DFT results

Formula & Space group & System & Method & Result \\
\hline
tetragonal WGeSi & I4mm, #107 & - & PET-OMat-S (machine-learned potential) & shear modulus (Hill average) 138.8 GPa; Young's modulus (Hill average) 334.6 GPa; elastic constant C11 327.5 GPa; elastic constant C12 137.6 GPa; elastic constant C13 91.77 GPa; elastic constant C33 408.4 GPa \\
trigonal ordered Mg$_{0.25}$Zn$_{0.75}$O & P3m1, #156 & (0001) plane strained biaxially by -0.8% & rigid-ion Morse (force field) & energy relative to the unstrained cell 0.845 meV/atom; mean in-plane stress, positive in tension -1.460 GPa \\